DFT results

compound & space group & theory & density of states within about 0.4 eV of the Fermi energy [states/eV per atom] & spin polarization P close to the Fermi level [%] & maximum atom-resolved spin moment [Bohr magnetons] \\
\hline
Co-Pt-Ni compound Co$_3$Pt$_2$Ni$_2$ & I4/mmm, #139 & LDA & 1.389 & -50.41 & 1.735 \\